| crystal | symmetry | system | functional | result |
|---|---|---|---|---|
| CuScS2 | P-4m2 | on the lattice of CuInS2 | r²SCAN | mean distance to the nearest neighbour 2.368 Å; mean distance from the Sc site to its 4 nearest neighbours 2.462 Å |
| lead zirconium tin oxide Pb2ZrSnO6 | P4mm, no. 99 | at the lattice parameters of Pb2ZrTiO6 | PBEsol | mean distance to the nearest neighbour 2.111 Å; mean distance from the Sn site to its first shell of neighbours 1.977 Å |
| GaInPSb | Pmmm, no. 47 | at the lattice parameters of InGaAsSb | PBEsol | mean distance to the nearest neighbour 3.091 Å; mean distance from the P site to its 12 nearest neighbours 3.172 Å |
| manganese cobalt germanide Mn5Co6Ge | Immm, no. 71 | +2% uniaxial deformation along [001], cell otherwise fixed | PBEsol | mean distance to the nearest neighbour 2.435 Å; shortest distance from Co to its first shell of neighbours 2.430 Å; longest distance from Co to its first shell of neighbours 2.489 Å |